[HSE06@PBE] LiZnSb (P63mc), (11-20) surface, 6.5 Å film: calculated minimum direct band gap = 1.212 eV
[DFT (PBEsol)] trigonal Ca2F6Pb (P-3m1), (10-10) surface plane, 6.8 Å film: calculated minimum direct band gap = 5.017 eV
[PBE+D3] wurtzite CdS (P63mc), (11-20) surface, 6.2 Å film: calculated minimum direct band gap = 2.149 eV [observed: bulk CdS (P63mc): band gap = 2.5 eV (298 K)]
[WC] YAlO3 (R-3c): calculated minimum direct band gap = 5.029 eV